First-principles data

formula  space group  theory  remark  heat of formation [eV per atom]
PbSb2O6  #162  rSCAN  doubtful: it includes the strain energy of another functional's geometry  -1.64